Computed values

Within r²SCAN+rVV10, PuHgCl6 [C2/m] is found to have a mean electron effective mass of 8.70 electron masses.
Within r2SCAN meta-GGA, NaCuC2O6 [R-3] is found to have a mean electron effective mass of 12.00 electron masses.
Within r2SCAN meta-GGA, PuNa2O3 [C2/c] is found to have a mean electron effective mass of 8.90 electron masses.
Within r2SCAN meta-GGA, HfCoTlS3 [P2_1/m] is found to have a mean electron effective mass of 1.20 electron masses.
Within r²SCAN+rVV10, AcCa2LiSe4 [P2/m] is found to have a mean electron effective mass of 0.45 electron masses.
C8H6N4O8 [P2_1/c] was studied in r²SCAN+rVV10, where its mean electron effective mass equals 18.00 electron masses.
Within r2SCAN meta-GGA, sodium lanthanum titanate [R3] is found to have a mean electron effective mass of 1.20 electron masses.
Nb3Sb2Te5 [I-43m] was studied in r2SCAN meta-GGA, where its mean electron effective mass equals 0.60 electron masses.
C21H28Cl6O3 [P1] was studied in r²SCAN+rVV10, where its mean electron effective mass equals 7.30 electron masses.
Within r2SCAN meta-GGA, MnHgS2 [R-3m] is found to have a mean electron effective mass of 0.77 electron masses.
Within r2SCAN meta-GGA, La2Mo3O12 [C2/c] is found to have a mean electron effective mass of 5.60 electron masses.
Within r²SCAN+rVV10, Cu2Rb3Cl7 [Ccce] is found to have a mean electron effective mass of 3.70 electron masses.
Within r2SCAN meta-GGA, zinc metavanadate [P-31m] is found to have a mean electron effective mass of 3.40 electron masses.
Rb2CuCl3 [Pnma] was studied in r²SCAN+rVV10, where its mean electron effective mass equals 0.43 electron masses.
TcSe3O4 [Pm] was studied in r²SCAN+rVV10, where its mean electron effective mass equals 0.66 electron masses.
Within r²SCAN+rVV10, Cs3Tm3NpS8 [R-3m] is found to have a mean electron effective mass of 4.40 electron masses.
Within r²SCAN+rVV10, Y2LaNa3Se6 [C2/m] is found to have a mean electron effective mass of 0.56 electron masses.
RbTlCaCl4 [I4mm] was studied in r²SCAN+rVV10, where its mean electron effective mass equals 1.00 electron masses.
Within r²SCAN+rVV10, DyCaCsCl6 [P312] is found to have a mean electron effective mass of 4.90 electron masses.
C4H7GaO8 [Ibam] was studied in r²SCAN+rVV10, where its mean electron effective mass equals 5.90 electron masses.
Within r²SCAN+U, MoLaBa2O6 [P2_1/c] is found to have a mean electron effective mass of 1.10 electron masses.
U2PaNa2Se6 [C2/m] was studied in r²SCAN+rVV10, where its mean electron effective mass equals 0.52 electron masses.
Within r²SCAN+rVV10, C20H24N4O6 [P-1] is found to have a mean electron effective mass of 21.00 electron masses.
AgZnInTe3 [Cm] was studied in r²SCAN+rVV10, where its mean electron effective mass equals 0.09 electron masses.
OsK2I2Cl4 [C2/m] was studied in r²SCAN+rVV10, where its mean electron effective mass equals 1.90 electron masses.
PmNa2RbI6 [R3] was studied in r²SCAN+rVV10, where its mean electron effective mass equals 9.70 electron masses.
SnMn2F8 [C2/m] was studied in r²SCAN+U, where its mean electron effective mass equals 0.59 electron masses.
Within r²SCAN+rVV10, UAg2Rb2Se4 [C2/m] is found to have a mean electron effective mass of 8.40 electron masses.
Na3NiPd3O8 [C2/m] was studied in r²SCAN+U, where its mean electron effective mass equals 1.40 electron masses.
BiSbTeSe2 [R3m] was studied in r²SCAN+rVV10, where its mean electron effective mass equals 0.25 electron masses.
Within r²SCAN+rVV10, copper(III) fluoride [C2/m] is found to have a mean electron effective mass of 9.40 electron masses.
AgZrVO5 [C2/c] was studied in r2SCAN meta-GGA, where its mean electron effective mass equals 1.40 electron masses.